Calculated properties

| formula | symmetry | system | functional | remark | result |
|---|---|---|---|---|---|
| intermetallic BaZnGa | P6<sub>3</sub>/mmc, No. 194 | at the lattice parameters of SrZnGa | AM05 | - | DOS near E<sub>F</sub> (about ±0.2 eV) 0.983 states/eV per atom |
| HfTi2N2 | Immm | at 2.5 GPa | DFT-PBEsol | - | lowest q = 0 optical phonon frequency ν<sub>opt</sub> (minus sign if imaginary) 160.5 cm^-1 |
| body-centered cubic elemental lithium | - | ε_[001] = +2.4%, uniaxial | DFT-PBEsol | - | basal-plane ρλ 9.390 10⁻¹⁶ Ω m²; c-axis resistivity scaling figure of merit (ρ<sub>0λ</sub>) 9.424 10⁻¹⁶ Ω m²; strain energy per atom -0.124 meV/atom; axial stress under uniaxial loading (tensile positive) -0.025 GPa |
| Pb4CGe3 | P-4m2 | -1.5% biaxial strain in the (001) plane | DFT (r2SCAN) | without LO-TO splitting | maximum zone-center phonon frequency (no LO-TO splitting) 395 cm^-1 |